AsGa, nitrogen–hydrogen defect pair (N_As–H_i), net spin 0 μB at charge +1 and 1 μB at charge 0; HSE06; transition level ε(+/0) measured from the VBM: 1.01 eV; transition level ε(+/0) measured down from the CBM: 0.34 eV
Si2Zr (Cmcm, orthorhombic), substitutional lanthanum impurity at the zirconium site, rich limits set by the pure elements or spontaneous vacancies, ignoring other compounds; optB86b-vdW on r2SCAN geometries (remark: not checked against measurements); solution energy of La under Zr-rich conditions, relative to bulk La: 1.69 eV; solution energy of La under Si-rich conditions, relative to bulk La: -0.32 eV
Rh(CH2CHCHCH2)Cp adsorbed on Rh(100); rev-vdW-DF2 (remark: an adsorbate's ring lies on the surface, and has nearly left its metal); shortest Rh_ads–Rh_surf distance: 2.50 Å; shortest adsorbate-to-substrate C–Rh bond distance: 2.10 Å; shortest adsorbate-to-substrate H–Rh bond distance: 1.96 Å; maximum Rh–C bond distance in the adsorbate: 2.18 Å; longest carbon-carbon bond length in the adsorbate: 1.48 Å; maximum C–H bond distance in the adsorbate: 1.15 Å
interstitial O near the interface of SiO2 on 4H-SiC(11-20), 7.4 Å into the 4H-SiC from interface 2, bonded to 1 C + 1 Si at charge 0, bonded to 4 Si at charge -2; HSE06 (remark: one site in one model; this method missed its lab check); ε(0/-2) − E_VBM, 4H-SiC: 2.61 eV; ε(0/-2) relative to the conduction band minimum of 4H-SiC, measured downward: 0.53 eV; (0/-2) charge transition level above the VBM of amorphous SiO2: 4.75 eV; trap level (0/-2) below E_C of a-SiO2: 2.73 eV
sapphire (Al2O3), substitutional lanthanum impurity at the aluminum site, net spin 2 μB at charge +2 and 1 μB at charge +1; HISS (remark: such values missed their lab check); lattice relaxation energy in charge state +2, starting from the relaxed structure of charge state +1: 1.32 eV; S (q = +2, from the q = +1 geometry): 23; effective vibrational quantum ħΩ at charge +2 along the generalized coordinate Q between charge states +2 and +1: 47 meV; lattice relaxation energy in charge state +1, starting from the relaxed structure of charge state +2: 1.94 eV; S (q = +1, from the q = +2 geometry): 32; effective vibrational quantum ħΩ at charge +1 along the generalized coordinate Q between charge states +2 and +1: 55 meV
V_O–S complex near the a-SiO2/a-InGaZnO4 interface, 0.7 Å into the amorphous InGaZnO4 from interface 2; HSE06 (remark: one site in one model); total spin magnetization in charge state 0: 0.00 Bohr magnetons; S–Si bond length, the shortest bond of the S atom, in charge state 0: 2.100 Å; intrinsic atomic orbital charge, S atom, q = 0: -0.59 e
GaN, aluminum–vacancy defect pair (Al_Ga–V_Ga), net spin 2 μB at charge -1 and 1 μB at charge -2; r2SCAN (remark: such energies were too low in their lab check); E_em for electron capture at q = -1 (vertical, if radiative): 0.66 eV; E_abs for electron photoemission to the conduction band from q = -2 (vertical): 1.37 eV; photon energy of vertical emission on hole capture at charge -2, if radiative: 0.99 eV; Franck-Condon photoionization energy for hole release from charge -1: 1.71 eV
gas-phase dissociative electron attachment e⁻ + TaO(OH)(OtBu)2 → TaO(OH)(OtBu) + OtBu⁻; PBE0-D3(BJ)//ωB97X-D3(BJ) (remark: not checked against measurements); thermochemical reaction threshold ΔE(0 K): 3.37 eV
rhombohedral Bi2Se3 (R-3m, rhombohedral), substitutional calcium impurity at the bismuth site, in the growth that favours it most, with chemical potentials relative to the elements of -4.65 eV for Ca and -1.09 eV for Bi; r2SCAN+rVV10 with HSE06 band edges (remark: not checked against measurements); defect formation energy at the valence band maximum (q = +1): 1.48 eV; defect formation energy at the valence band maximum (q = -1): 0.74 eV; energy of defect formation with the Fermi level at the gap centre: 0.33 eV
aqueous Hf(OH)3-OHf(OH)3 + HF + H3O⁺ reaction (Hf–O cleavage, HfO2 cluster model), 3 further explicit waters, etchant at 1 mol/L, its parts already together, a path on which the metal first binds the new group; ωB97M-V/C-PCM//B3LYP-D4 (remark: this method missed its lab check; includes the metal's uptake of water; the metal may hold too few waters; forms with a further bridge, which can be much lower, were left out); relative free energy of TS2 at 25 °C (Hf-O cleavage, separated reactants taken as zero): -203.8 kJ mol⁻¹
4H-SiC (P63mc) doped with thallium to 1.3×10²¹ cm⁻³ (2.78% of the carbon sites), periodic array of neutral dopants, site beside 4 Si (hexagonal), at the undoped r2SCAN lattice, site symmetry 3m, no spin-orbit coupling; TASK on r2SCAN geometries (remark: not checked against measurements; another form is close in energy, and other methods may prefer it); dopant scattering strength for holes 0.27 eV from the band edge at scattering vector 0.79 Å⁻¹, as rms matrix element times cell volume: 86 eV Å³
amorphous InGaZnO4 with 6.9 OH per nm², band of the Si-H stretch of SiH3 bonded to O (the 3rd highest in wavenumber of 3 such; one mode per cell) at the reacting site before the step O-H* + O-SiH3* → (O)2SiH2* + H2 (earlier: SiH3(NiPr2) binds at O-H and loses NiPr2 as HNiPr2), 1.2 nm² cell; r2SCAN+rVV10 (remark: such values missed their lab check in r2SCAN+rVV10; one small patch, and a learned potential made the glass); harmonic vibrational frequency: 2123 cm^-1; Morse-estimated fundamental ν_01: 2045 cm^-1; harmonic band position after H → D exchange: 1526 cm^-1
CH3 adsorbed on the Al/Cu-terminated (101) surface of θ-CuAl2; RPBE//rev-vdW-DF2 (remark: the same calculation in rev-vdW-DF2 missed its lab check on binding energies); Gibbs adsorption energy within the harmonic approximation at 200 °C and 10 Pa: -0.62 eV; Gibbs adsorption energy within the harmonic approximation at 300 °C and 10 Pa: -0.40 eV; Gibbs adsorption energy within the harmonic approximation at 400 °C and 10 Pa: -0.17 eV
bcc-Mo Σ17(530)[001] STGB (solute: Sc), substituting for Mo, 1.15 solute atoms per nm²; r2SCAN; closest Sc-Mo approach: 2.74 Å; Q_Bader of solute Sc: 1.43 e; normal expansion relative to the clean grain boundary: 0.04 Å
amorphous SiOCN with 11% H (modelled as Si40O40N18C10H14), reaction Si-N + CH3OH → Si-OCH3 + H-N of one molecule with one Si-N bond, at one 1.78 Å bond picked as typical, with the attacked Si bonded to 1 O, 2 N and 1 C, and the leaving N to 3 Si at angles of 109° and 126° to the bond; r2SCAN+rVV10 (remark: barely checked against measurements; the glass is a bond-switching model; probably about 0.2 eV too low, to judge by coupled cluster on molecules; the attacked bond doesn't fully break; a higher saddle may lie on the way); reaction barrier measured from the free molecule and the empty glass: 2.09 eV; ΔE‡ relative to the molecule's lowest minimum beside the bond: 2.33 eV
Si2Ti (Fddd, orthorhombic), Y solute, rich limits set by the pure elements or spontaneous vacancies, ignoring other compounds; RPBE on r2SCAN geometries (remark: the same calculation in r2SCAN missed its lab check; this route is in doubt); Ti-rich equilibrium activation enthalpy of diffusion via V_Ti, with its most stable site as the zero of energy: 7.68 eV; equilibrium activation energy Q for diffusion via Ti vacancies in the Si-rich limit, measured from its lowest-energy site: 5.59 eV